{"compound": "SnH3Br", "space_group": "Pmn2_1, no. 31", "method": "r2SCAN+D3(BJ)", "energy of formation [eV/atom]": -0.1}
{"compound": "Zr2Mo2CN3", "space_group": "Imm2, no. 44", "method": "SevenNet-l3i5 (machine-learned potential)", "energy of formation [eV/atom]": -0.7}
{"compound": "Cd3HgS2Se2", "space_group": "R3m, no. 160", "method": "LDA", "remark": "doubtful: it includes the strain energy of another functional's geometry", "energy of formation [eV/atom]": -0.5}
{"compound": "SrNiGa2", "space_group": "Cmcm, no. 63", "method": "r2SCAN", "energy of formation [eV/atom]": -0.5}
{"compound": "BTl3Al3Sb7", "space_group": "R3m", "method": "r2SCAN", "energy of formation [eV/atom]": 0.1}
{"compound": "MgCdZnHgSe4", "space_group": "Pmm2, no. 25", "method": "PET-OMAD-S (machine-learned potential)", "energy of formation [eV/atom]": -0.6}
{"compound": "Ni3Li", "space_group": "I4/mmm", "method": "PBEsol", "energy of formation [eV/atom]": 0.1}
{"compound": "TaNb2MoC4", "space_group": "P1", "system": "P1 order", "method": "HSE06", "remark": "doubtful: it includes the strain energy of another functional's geometry", "energy of formation [eV/atom]": -0.5}